First-principles data

Crystal & Symmetry & System & Functional & Remark & Defect formation energy [eV] \\
\hline
GaLiO4Zn2 & I-42m & neutral antisite Li on the Zn sublattice, 32 atoms per supercell, pure elements as reference & MS0 & doubtful: it includes the strain energy of another functional's geometry & 0.73 \\
Al2BiLaO6 & R3 & neutral antisite Bi on the Al sublattice (site 2 of 2), 40 atoms per supercell, pure elements as reference & MACE-MPA-0+D3(BJ) (machine-learned potential) & - & 8.25 \\
N5TaTi2W2 & P3m1 & neutral antisite W on the Ti sublattice (site 1 of 2), 40 atoms per supercell, pure elements as reference & r2SCAN & - & 2.21 \\
TiAlNb2C4 & P-1 & neutral Al-on-Nb antisite, 32-atom cell, from the pure elements & r2SCAN+D3(BJ)-ATM & - & 2.38 \\